DFT results

[rev-vdW-DF2] CHCCH/Rh(211): shortest adsorbate-to-substrate C–Rh bond distance = 2.01 angstrom, longest C-H bond length in the adsorbate = 1.11 angstrom, maximum C-C bond length within the adsorbate = 1.43 angstrom